crystal & space group & case & method & remark & E$_{int}$ of the pair (< 0 for attraction) [eV] \\
\hline
Mg$_7$PTe$_8$ & Fmm2 & near configuration & DFT-LDA & - & -1.260 \\
Ta$_7$GeCo$_4$ & Cm & middle pair & DFT (PBEsol) & - & -0.218 \\
Zn$_6$Hg$_2$SeS$_7$ & P1 & middle pair & Stillinger-Weber (force field) & - & 0.065 \\
Zr7TaAu2C4As2 & Cm & far pair & OFR2 & doubtful: it includes the strain energy of another functional's geometry & 0.009 \\
Ru$_7$ZnSi$_8$ & I4/mmm & near configuration & r2SCAN meta-GGA & doubtful & -0.217 \\
Hg$_2$Ag$_4$Ge$_2$PS$_7$ & Cm & pair in the far arrangement & DFT (PBEsol) & - & 0.004 \\
AgPd$_8$ZnZr$_2$ & I4mm & middle pair & DFT (PBEsol) & doubtful: the result may have an error that comes from the set-up or the analysis & -0.909 \\
Sr$_2$Ba$_4$O$_5$N & C2 & near configuration & DFT (PBEsol) & doubtful: the cell, or its vacuum, may be too small for this result & -0.196 \\
Pd$_4$Pt$_5$IrSi$_5$ & C2 & pair in the far arrangement & MACE-MPA-0 (machine-learned potential) & doubtful: the cells may differ in a second way, such as a distortion that only some of them made, so their differences needn't come from the stated change & 0.034 \\
Nb$_9$Te$_{16}$Se$_2$ & Cm & middle pair & vdW-DF2 & doubtful: it includes the strain energy of another functional's geometry & 0.156 \\
Sn$_2$Hf$_2$Ge$_4$SO$_{15}$ & Cm & middle pair & mBEEF & doubtful: it includes the strain energy of another functional's geometry & -0.357 \\
Li10Ga2SeS7 & P-1 & middle pair & DFT (PBEsol) & - & -0.007 \\